Computed values

Task: estimate the PBE result for the (110) facet of B1 CdSe (6.0 Å thin film).
Answer: WF 4.84 eV